Crystal  Space group  System  Method  Remark  Result  measured
CdBrI  P3m1  sheet, 1 layer  PBE+D3(BJ)  doubtful  CBM depth below vacuum 3.9 eV  -
SnPtS<sub>4</sub>  P2/m  ultrathin sheet, 2 layers  rev-vdW-DF2  -  ionisation energy 6.3 eV  -
YCoGa5  P4/mmm  Ni substituting for Co, 1 in 4  LDA  doubtful: it includes the strain energy of another functional's geometry  energy of substitution 0.1 eV  -
HfZr<sub>2</sub>N<sub>3</sub>  P-3m1  -  PBEsol  -  minimum optical phonon frequency ω<sub>min</sub> at the Γ point (imaginary modes negative) 125.6 cm⁻¹  -
O'3-NaNiO2  C2/m  (100) surface, 10.0 Å film  r2SCAN  -  surface energy per unit area 1.3 J/m^2  -
ordered Ga<sub>0.25</sub>Al<sub>0.75</sub>N  P-43m  V<sub>Al</sub><sup>0</sup>, 32-atom cell  LDA  -  total spin moment m<sub>s</sub> of the cell 3 Bohr magnetons; maximum site-projected spin moment 0.408 Bohr magnetons  -
karrooite (magnesium dititanate)  -  (001) facet, 15.2 Å film  WC  -  CBM depth below vacuum 4.2 eV  -
zirconium nitride fluoride  F-43m  -  PBEsol  -  calculated lowest direct band-gap energy E<sub>dir</sub> 3.772 eV  -
RuO2  P42/mnm  neutral O vacancy, 24-atom cell  PBE  -  density of states within about 0.4 eV of the Fermi energy 0.726 states/eV per atom  -
alpha-quartz germanium dioxide  -  -  HSE06@PBE  -  calculated band gap 5.0 eV  band gap = 6.6 eV (hexagonal, quartz type)
o-hafnium oxide  Pca2<sub>1</sub>  (100) facet, 10.4 Å film  PBE  doubtful: it includes the strain energy of another functional's geometry  surface energy per unit area 1.3 J/m^2  -
Cu3TaSe2S2  Cmm2  -  PBEsol  -  crystallographic density D<sub>x</sub> 5.922 g/cm3; average nearest-neighbor distance ⟨d<sub>NN</sub>⟩ 2.341 Å; cell parameter a 7.655 Å; unit-cell parameter b 7.912 Å; unit-cell parameter c 5.497 Å; mean bond length at the S site for 4-fold coordination 2.310 Å  -
Fe<sub>2</sub>Co<sub>5</sub>  C2/m  (100) facet, 8.1 Å film  PBEsol  -  magnetization M 2.0 μB per atom  -
ordered Sn<sub>0.25</sub>Si<sub>0.5</sub>Ge<sub>0.25</sub>  P3m1  -  LDA  -  density of states within about 0.4 eV of the Fermi energy 0.067 states/eV per atom; excess enthalpy over a mechanical mixture of P3m1 SnSi<sub>3</sub> and P3m1 SnGe<sub>3</sub> 16.64 meV/atom  -
TiIn<sub>3</sub>O<sub>6</sub>  R3  -  r2SCAN  -  calculated band gap 0.0 eV  -
LiSr<sub>2</sub>CoN<sub>2</sub>  P4<sub>2</sub>/mnm  V<sub>N</sub><sup>0</sup>, 24-atom cell, from the pure elements  MACE-MPA-0 (machine-learned potential)  -  formation enthalpy 2.5 eV  -